DFT results

Within BEEF-vdW, Sc4In3N7 (R3m) (-1.5% strain applied along the [0001] axis) is found to have a strain energy per atom of 2.857 meV atom⁻¹ and a stress along the uniaxial loading direction (positive for tension) of -4.799 GPa.

Ir2SnPb3 (Pn-3m) (strained +4.5% in shear between [001] and [110]) was studied in HSE06 hybrid DFT (remark: doubtful), where its strain energy per atom equals 1.775 meV atom⁻¹.

Zn4SSe3 (P3m1) (-1.5% biaxial strain in the (0001) plane) was studied in r2SCAN meta-GGA, where its strain energy per atom equals 4.400 meV atom⁻¹ and its mean in-plane stress σ∥ (positive = tensile) equals -2.187 GPa.

Si2CGe (I-42d) (-2.25% (001) biaxial strain) was studied in r2SCAN meta-GGA, where its strain energy per atom equals 12.89 meV atom⁻¹ and its mean in-plane stress σ∥ (positive = tensile) equals -6.292 GPa.

RbGaH4 (F-43m) (+0.5% (111) biaxial strain) was studied in DFT-LDA, where its strain energy per atom equals 0.062 meV atom⁻¹ and its mean in-plane stress σ∥ (positive = tensile) equals 0.114 GPa.

rutile GeO2 (P42/mnm) (+2% uniaxial strain along [001]) was studied in rigid-ion Morse (force field), where its strain energy per atom equals 5.181 meV atom⁻¹ and its stress along the uniaxial loading direction (positive for tension) equals 8.670 GPa.

LiSr2AgO4 (P4/mmm) (+3% [001] uniaxial strain, lateral dimensions fixed) was studied in DFT (PBEsol), where its strain energy per atom equals 5.636 meV atom⁻¹ and its stress along the uniaxial loading direction (positive for tension) equals 4.660 GPa.

CaAl2S4 (R-3m) (+3% shear strain between [1-100] and [0001]) was studied in vdW-DF3-opt2, where its strain energy per atom equals 0.930 meV atom⁻¹ and its shearing stress equals 0.456 GPa.

Within MEAM (force field), AlN (-0.5% strain applied along the [0001] axis) is found to have a strain energy per atom of 0.191 meV atom⁻¹ and a stress along the uniaxial loading direction (positive for tension) of -1.176 GPa.

K2Na2OSe (P4mm) (-1.6% (100) biaxial strain) was studied in PET-OMat-S (machine-learned potential), where its strain energy per atom equals 2.161 meV atom⁻¹ and its mean in-plane stress σ∥ (positive = tensile) equals -0.940 GPa.

chalcopyrite ZnSnP2 (I-42d) (-0.8% strain applied along the [001] axis) was studied in r2SCAN meta-GGA, where its strain energy per atom equals 0.350 meV atom⁻¹ and its stress along the uniaxial loading direction (positive for tension) equals -0.620 GPa.

B4PAs2Sb (R3m) (+1% (11-20) biaxial strain) was studied in SevenNet-l3i5 (machine-learned potential), where its strain energy per atom equals 2.143 meV atom⁻¹ and its mean in-plane stress σ∥ (positive = tensile) equals 2.361 GPa.

Within r2SCAN meta-GGA, GeSi3 (I-42d) (+3% uniaxial strain along [100]) is found to have a strain energy per atom of 7.537 meV atom⁻¹ and a stress along the uniaxial loading direction (positive for tension) of 3.954 GPa.

stannite Cu2ZnGeSe4 (I-42m) (strained +5.4% in shear between [001] and [100]) was studied in DFT-LDA, where its strain energy per atom equals 8.169 meV atom⁻¹ and its shearing stress equals 2.338 GPa.

GaSb (strained +2.4% in shear between [001] and [110]) was studied in r2SCAN meta-GGA, where its strain energy per atom equals 2.253 meV atom⁻¹ and its shearing stress equals 1.043 GPa.

Within B3LYP, Ga3AlNAs3 (Pm) (+1% (001) biaxial strain) is found to have a strain energy per atom of 2.457 meV atom⁻¹ and a mean in-plane stress σ∥ (positive = tensile) of 1.783 GPa.

ScGaN2 (R-3m) (+2.4% [11-20] uniaxial strain, lateral dimensions fixed) was studied in DFT (PBEsol), where its strain energy per atom equals 7.069 meV atom⁻¹ and its stress along the uniaxial loading direction (positive for tension) equals 9.493 GPa.

Within DFT (PBEsol), CaSnS2 (P4/mmm) (+1.5% biaxial strain in the (001) plane) is found to have a strain energy per atom of 4.666 meV atom⁻¹ and a mean in-plane stress σ∥ (positive = tensile) of 2.162 GPa.

Si5C (P-6m2) (-3% [1-100] uniaxial strain, lateral dimensions fixed) was studied in PET-OMAD-S (machine-learned potential), where its strain energy per atom equals 7.763 meV atom⁻¹ and its stress along the uniaxial loading direction (positive for tension) equals -5.070 GPa.

SrAg6F8 (R-3) (-1.5% strain applied along the [1-100] axis) was studied in PET-MAD-S 1.6 (machine-learned potential), where its strain energy per atom equals 0.247 meV atom⁻¹ and its stress along the uniaxial loading direction (positive for tension) equals -0.224 GPa.

SiO2 (P2_1/c) (-0.8% (001) biaxial strain) was studied in optPBE-vdW, where its strain energy per atom equals 0.496 meV atom⁻¹ and its mean in-plane stress σ∥ (positive = tensile) equals -0.440 GPa.

Within MACE-MPA-0 (machine-learned potential), Mg2CdZnO4 (R-3m) (+3% strain applied along the [0001] axis) is found to have a strain energy per atom of 6.668 meV atom⁻¹ and a stress along the uniaxial loading direction (positive for tension) of 6.704 GPa.

Zn5SSe4 (R3m) (ε_biax = +2.4% in the (11-20) plane, all other strains zero) was studied in r2SCAN meta-GGA, where its strain energy per atom equals 12.06 meV atom⁻¹ and its mean in-plane stress σ∥ (positive = tensile) equals 3.460 GPa.

L12 TiPd3 (Pm-3m) (-1% (001) biaxial strain) was studied in SevenNet-l3i5 (machine-learned potential), where its strain energy per atom equals 2.004 meV atom⁻¹ and its mean in-plane stress σ∥ (positive = tensile) equals -2.158 GPa.